DFT results

Task: estimate the r2SCAN meta-GGA result for Al1 Mo2 N4 V1 [P3m1, #156].
Answer: ΔEf -0.78 eV atom⁻¹

Q: What does HSE06 hybrid DFT give for Bi1 Na1 Se2 [R-3m, #166]?
A: The ΔEf is -0.79 eV atom⁻¹.

Task: estimate the r2SCAN meta-GGA result for RuAu [P4/nmm].
Answer: ΔEf 0.18 eV atom⁻¹

Task: estimate the MACE-MPA-0 (machine-learned potential) result for O6 Ru1 Sr2 Zn1 [I4/m, #87].
Answer: ΔEf -1.99 eV atom⁻¹

Q: What does r2SCAN meta-GGA give for Ga1 In6 Lu1 N8 [P3m1, #156]?
A: The ΔEf is -0.34 eV atom⁻¹.

Task: estimate the r²SCAN+rVV10 result for Sn2TiS5Se [Cm].
Answer: ΔEf -0.84 eV atom⁻¹

When MgSe (NaCl type (B1), Fm-3m) is measured, the formation enthalpy is -272 kJ/mol (298 K).
Task: estimate the PET-OMat-S (machine-learned potential) result for NiAs-type MgSe.
Answer: ΔEf -1.22 eV atom⁻¹

Q: What does r2SCAN meta-GGA give for Al1 Mg1 Zr2 [I4/mmm, #139]?
A: The ΔEf is -0.21 eV atom⁻¹.

Q: What does MS-B86bl give for P1 Pd1 Sr1 [P6_3/mmc, #194]?
A: The ΔEf is -0.98 eV atom⁻¹.

Q: What does mBEEF give for As2 Ca2 Sr1 [P-3m1, #164]?
A: The ΔEf is -1.31 eV atom⁻¹.

Task: estimate the rev-vdW-DF2 result for Ba3 Hf2 S8 Sr1 [C2, #5].
Answer: ΔEf -2.05 eV atom⁻¹

Q: What does HSE06 hybrid DFT give for MnAg2SnTe4 [I-42m]?
A: The ΔEf is -0.35 eV atom⁻¹.

Q: What does DFT (PBEsol) give for Sr2 Zn1 [I4/mcm, #140]?
A: The ΔEf is -0.08 eV atom⁻¹.

Q: What does DFT (PBEsol) give for half-Heusler ZrIrSb?
A: The ΔEf is -0.96 eV atom⁻¹.

Task: estimate the DFT (PBEsol) result for Al2 B2 Ga1 N5 [I-4m2, #119].
Answer: ΔEf -0.94 eV atom⁻¹

Task: estimate the DFT (PBEsol) result for Ge1 Mg2 O4 [I-42d, #122].
Answer: ΔEf -2.33 eV atom⁻¹

Q: What does DFT (PBEsol) give for Fr2AsOF5 [I4mm]?
A: The ΔEf is -2.35 eV atom⁻¹.

Q: What does HSE06 hybrid DFT give for MgMn2Au3 [P4/mmm] (remark: not the ground state)?
A: The ΔEf is -0.45 eV atom⁻¹.

Task: estimate the PET-MAD-S 1.6 (machine-learned potential) result for C4 Nb2 Ta1 V1 [Pmmm, #47].
Answer: ΔEf -0.65 eV atom⁻¹

Q: What does PET-OMAD-S (machine-learned potential) give for Mo1 N1 Nb1 [Pmn2_1, #31]?
A: The ΔEf is -0.78 eV atom⁻¹.

Task: estimate the SCAN result for In3B3As4Sb2 [P3m1] (remark: doubtful: it includes the strain energy of another functional's geometry).
Answer: ΔEf 0.29 eV atom⁻¹

Q: What does HSE06 hybrid DFT give for Al3 Au1 Sc2 [R-3m, #166] (remark: doubtful: it includes the strain energy of another functional's geometry)?
A: The ΔEf is -0.65 eV atom⁻¹.

Task: estimate the SevenNet-0 (machine-learned potential) result for Bi2 O2 Te1 [I4/mmm, #139].
Answer: ΔEf -0.95 eV atom⁻¹

Task: estimate the r2SCAN meta-GGA result for Ba1 H3 In3 Sn3 Sr2 [R3, #146].
Answer: ΔEf -0.53 eV atom⁻¹